DFT results

## C14H8S2 (P21/c), at 2 GPa
r²SCAN+D4 results
hole mass (harmonic mean over directions): 2.028 m_e